DFT results

Formula  Space group  Case  Theory  Remark  Result
Li2MnO2F  Cc  +2% biaxial strain in the (001) plane, other dimensions held  PBEsol  -  mean distance to the nearest neighbour 1.952 Å; shortest distance from O to its first shell of neighbours 1.901 Å; longest distance from O to its first shell of neighbours 2.342 Å
PtNi3Al4  R3  on the lattice of PtNi3Si4  PBEsol  -  mean distance to the nearest neighbour 2.384 Å; mean distance from the Al site to its 13 nearest neighbours 2.630 Å
Al4Cu2NiPt  Pmm2  [001], [010] shear strain component = +4.5%  PBE  -  mean distance to the nearest neighbour 2.550 Å; shortest distance from Pt to its first shell of neighbours 2.592 Å; longest distance from Pt to its first shell of neighbours 3.115 Å
NbTa2Si6  C222  +2% (001) biaxial strain, out-of-plane dimension fixed  PBEsol  -  mean distance to the nearest neighbour 2.580 Å; shortest distance from Nb to its first shell of neighbours 2.612 Å; longest distance from Nb to its first shell of neighbours 2.871 Å
HgCdSe2  R3m  constrained to the CdHgS2 lattice  PBE  -  mean distance to the nearest neighbour 2.575 Å; mean distance from the Se site to its 4 nearest neighbours 2.580 Å
Mg2Cd3ZnTe6  C222  +1% uniaxial strain along [100], other dimensions held  r2SCAN  -  mean distance to the nearest neighbour 2.761 Å; shortest distance from Te to its first shell of neighbours 2.678 Å; longest distance from Te to its first shell of neighbours 2.852 Å
Nb3Ta2TiN6  Cm  [001], [010] shear strain component = +2.25%  PBEsol  -  mean distance to the nearest neighbour 2.137 Å; shortest distance from Ta to its first shell of neighbours 2.079 Å; longest distance from Ta to its first shell of neighbours 2.253 Å
Zn3Mg2O5  Imm2  -4.5% axial strain along [100] at fixed cross-section  PBEsol  -  mean distance to the nearest neighbour 1.939 Å; shortest distance from O to its first shell of neighbours 1.930 Å; longest distance from O to its first shell of neighbours 1.954 Å
molybdenum disulfide (MoS2)  -  2D slab, in-plane strain: -0.8%, biaxial  PBEsol  -  mean distance to the nearest neighbour 2.386 Å; height between the outermost atoms 3.137 Å; shortest distance from Mo to its first shell of neighbours 2.386 Å; longest distance from Mo to its first shell of neighbours 2.386 Å
zinc germanium nitride (ZnGeN2)  P-6m2  constrained to the ZnSiN2 lattice  PBE+D3(BJ)  -  mean distance to the nearest neighbour 1.830 Å; mean distance from the Ge site to its 3 nearest neighbours 1.830 Å
Cr4ZrN5  I4/mmm  constrained to the ZrTi4N5 lattice  LDA  -  mean distance to the nearest neighbour 1.975 Å; mean distance from the Cr site to its 6 nearest neighbours 2.124 Å
CuAuBi2S4  Pm  +1.5% (001) biaxial strain, out-of-plane dimension fixed  PBEsol  -  mean distance to the nearest neighbour 2.477 Å; shortest distance from Bi to its first shell of neighbours 2.753 Å; longest distance from Bi to its first shell of neighbours 3.445 Å
SnGeO4  Pmn21  +2% (010) biaxial strain, out-of-plane dimension fixed  PBE  -  mean distance to the nearest neighbour 1.985 Å; shortest distance from Ge to its first shell of neighbours 1.931 Å; longest distance from Ge to its first shell of neighbours 2.018 Å
Sn2TiZrS8  -  2D slab, in-plane strain: +3%, biaxial  PBE  -  mean distance to the nearest neighbour 2.535 Å; height between the outermost atoms 2.875 Å; shortest distance from S to its first shell of neighbours 2.477 Å; longest distance from S to its first shell of neighbours 2.662 Å
SnTaS2Se2  -  2D slab, in-plane strain: -0.8%, biaxial  LDA  -  mean distance to the nearest neighbour 2.501 Å; height between the outermost atoms 3.145 Å; shortest distance from S to its first shell of neighbours 2.432 Å; longest distance from S to its first shell of neighbours 2.637 Å
Ti3P-type Ta3Si  -  +1.6% axial strain along [001] at fixed cross-section  r2SCAN  -  mean distance to the nearest neighbour 2.588 Å; shortest distance from Ta to its first shell of neighbours 2.580 Å; longest distance from Ta to its first shell of neighbours 3.257 Å
Hf2Zr3O10  C2/m  +1.5% shear strain between [001] and [010]  r2SCAN  -  mean distance to the nearest neighbour 2.182 Å; shortest distance from Zr to its first shell of neighbours 2.191 Å; longest distance from Zr to its first shell of neighbours 2.216 Å
CuAu-ordered Ga2PAs  P-4m2  on the lattice of Al2PAs  PBEsol  -  mean distance to the nearest neighbour 2.400 Å; mean distance from the Ga site to its 4 nearest neighbours 2.414 Å
InScY6N8  C2/m  +2.25% axial strain along [001] at fixed cross-section  PBE  -  mean distance to the nearest neighbour 2.405 Å; shortest distance from Y to its first shell of neighbours 2.384 Å; longest distance from Y to its first shell of neighbours 2.485 Å
Mo3Nb2  C2/m  +2% axial strain along [100] at fixed cross-section  r2SCAN  -  mean distance to the nearest neighbour 2.768 Å; shortest distance from Mo to its first shell of neighbours 2.747 Å; longest distance from Mo to its first shell of neighbours 2.839 Å
Sb2TaNbS8  -  2D slab, in-plane strain: +0.5%, biaxial  PBE  -  mean distance to the nearest neighbour 2.503 Å; height between the outermost atoms 2.882 Å; shortest distance from Ta to its first shell of neighbours 2.447 Å; longest distance from Ta to its first shell of neighbours 2.504 Å
SnSe2  Fd-3m  on the lattice of SnS2  PBEsol  -  mean distance to the nearest neighbour 2.670 Å; mean distance from the Se site to its 3 nearest neighbours 2.670 Å
Ni3Rh4Fe7  Pm  constrained to the Fe7Co4Ni3 lattice  PBEsol  -  mean distance to the nearest neighbour 2.430 Å; mean distance from the Rh site to its 12 nearest neighbours 2.501 Å
TaMg7  Fm-3m  +3% axial strain along [001] at fixed cross-section  PBE  -  mean distance to the nearest neighbour 3.100 Å; shortest distance from Mg to its first shell of neighbours 3.100 Å; longest distance from Mg to its first shell of neighbours 3.147 Å
tellurium (Te)  Pmc21  -  PBE  doubtful  mean distance to the nearest neighbour 3.042 Å
CoFe  Cmmm  -3% biaxial strain in the (001) plane, other dimensions held  PBEsol  -  mean distance to the nearest neighbour 2.365 Å; shortest distance from Co to its first shell of neighbours 2.365 Å; longest distance from Co to its first shell of neighbours 2.396 Å
GaFeLa2O6  R-3  constrained to the La2FeAlO6 lattice  PBE  -  mean distance to the nearest neighbour 2.042 Å; mean distance from the Ga site to its 6 nearest neighbours 1.963 Å
CdSn2Se3  P-3m1  constrained to the Sn2GeSe3 lattice  PBE  -  mean distance to the nearest neighbour 2.942 Å; mean distance from the Cd site to its 6 nearest neighbours 2.884 Å
HfSi  Cmmm  on the lattice of TiSi  r2SCAN  -  mean distance to the nearest neighbour 2.629 Å; mean distance from the Hf site to its 12 nearest neighbours 2.741 Å
ScGaBN3  P3m1  constrained to the GaAlBN3 lattice  PBE  -  mean distance to the nearest neighbour 1.723 Å; mean distance from the Sc site to its 4 nearest neighbours 1.955 Å
NaBa2LaTi4O12  P-42m  on the lattice of NaPb2LaTi4O12  PBE  -  mean distance to the nearest neighbour 2.114 Å; mean distance from the Ba site to its first shell of neighbours 2.975 Å
NiPtFe2  Pmmm  constrained to the Fe2PtPd lattice  PBEsol  -  mean distance to the nearest neighbour 2.586 Å; mean distance from the Ni site to its 12 nearest neighbours 2.639 Å